{"formula": "underdense amorphous InGaZnO4 of density 5.53 g/cm³", "case": "O atom (bonded to 2 In and 2 Zn; 2.70 Å from the defect) at interstitial H (charge +1; as a hydroxyl; nearest metals In at 2.6 Å, In at 2.6 Å, Ga at 2.8 Å, Zn at 3.1 Å and In at 3.1 Å)", "xc": "HSE06 on r²SCAN geometries", "remark": "such values missed their lab check; a learned potential made the glass; includes a lasting rearrangement of the glass", "¹⁷O C_Q [MHz]": 2.57}